First-principles data

| crystal | symmetry | method | formation energy per atom [eV per atom] |
|---|---|---|---|
| NdPd2O4 | I4_1/a | r2SCAN | -1.75 |